{"formula": "rhombohedral PtPdSTe", "sg": "R3m", "case": "freestanding sheet, 1 layer", "xc": "optB88-vdW", "ΔEf [eV per atom]": -0.10}
{"formula": "Co3O4", "sg": "I41/amd", "xc": "PW91", "remark": "doubtful", "theoretical energy of the lowest unoccupied state relative to the highest occupied state [eV]": 0.000}
{"formula": "cubic Ag2O(111) slab", "case": "8.1 Å film", "xc": "DFT (PBEsol)", "surface energy [J/m²]": 0.60}
{"formula": "orthorhombic Al3Ga2AsSb4(100) slab", "sg": "Imm2", "case": "8.7 Å film", "xc": "DFT (PBE)", "ionization energy [eV]": 4.73}